Computed values

Calculations on the initial uptake of bis(ethylcyclopentadienyl)ruthenium after the inhibitor methoxytrimethylsilane (100 Pa; a layer with a one-molecule gap in each cell wherever it stays) on bare Ru(0001) vs. methylated a-SiO2 as a SiOCH model (2.8 nm⁻² Si-CH3, 1.4 nm⁻² OH) (precursor at 10 Pa) with transition-state theory on optB88-vdW//r2SCAN+rVV10 (no better than guessing on published processes) (remark: r2SCAN+rVV10 missed its lab check on sticking probabilities; first steps on ideal surfaces, not a film's selectivity; one patch of a glass that a learned potential made; the limits are for a further step that takes 1 s or no time; the slab may have a lower form; this approach missed its lab check on selectivity; uptake on Ru(0001) is rough; uptake on SiOCH may be too high) yield a lower limit of the common logarithm of the Ru(0001)-to-SiOCH uptake-rate ratio at 150 °C of 11.5 and an upper bound on log10 of the uptake-rate ratio, Ru(0001) to SiOCH, at 150 °C of 15.2.